Computed values

amorphous HfO2 with 6.7 OH per nm², 1,2-ethanedithiol adsorbed, 1.19 nm² cell | r2SCAN+rVV10 (remark: one patch of a glass that a learned potential made) | minimum interatomic distance between S of the adsorbed molecule and Hf of the substrate surface: 2.93 angstrom | minimum interatomic distance between S of the adsorbed molecule and H of the substrate surface: 2.33 angstrom | minimum interatomic distance between H of the adsorbed molecule and O of the substrate surface: 2.00 angstrom | Bader charge of the adsorbate: 0.05 e